First-principles data

[r²SCAN+rVV10] α-cristobalite SiO2(101) with 4.9 single silanols per nm², after replacing 3.7 OH per nm² by Cl, 1.63 nm² cell: valence band maximum of the slab relative to vacuum = -8.53 eV, conduction band edge position of the slab vs. vacuum = -1.76 eV